4H-CSi, interstitial Mo (Mo(i)), 4H polytype, charge +2, spin 1, about Cs symmetry, nucleus: Mo with 6 C at 2.13 to 2.30 Å and 6 Si at 2.20 to 2.57 Å, part of the defect and with the most spin
functional: r²SCAN on HSE06 geometries
remark: transition-metal guests' couplings missed their lab check; the ground state is unsure; the orbital term is left out, and may be large
isotropic hyperfine coupling constant a_iso of ⁹⁵Mo: 49.3 MHz
molybdenum-95 axial hyperfine coupling b (A∥ = a + 2b): -8.64 MHz